Simulation summary

Calculations on an NbOI2-type monolayer of NbOClI (Cl above, I below) (relaxed from a polar start) with r2SCAN (remark: not checked against measurements) yield an effective charge from the dipole moment per metal atom divided by its polar displacement of 9.6 e.